Crystal  Symmetry  Functional  Result  experiment
ZnAs2  P21/c  HSE06  calculated minimum direct band gap 0.94 eV  band gap = 0.9 eV (298 K)
vanadium phosphide (VP$_{2}$)  No. 12  r2SCAN  net magnetic moment μ 0.00 μB/atom  -